When grain boundary diffusion of C along the Σ7 (321)[-111] symmetric tilt boundary in fcc Rh is calculated with RPBE (remark: the same calculation in r2SCAN missed its lab check), the migration barrier of the interstitial C (along [-111]) is 0.58 eV and the migration barrier of the interstitial C (along [1-45]) is 0.80 eV. When the band of the Al-O stretch of OH bonded to two Al (mixed with the bend of OH bonded to two Al; motion of the slab's own bonds; the higher in wavenumber of 2 such; one mode per cell) at the reacting site after the step O-H* + MoOCl4 → O-MoOCl3* + HCl on hydroxyl-terminated α-Al2O3(0001) (15.3 μ-OH/nm²) (A_cell = 1.4 nm²) is calculated with DFT-PBEsol (remark: the product may have lower forms), the mean length of the stretching bonds is 1.787 Å.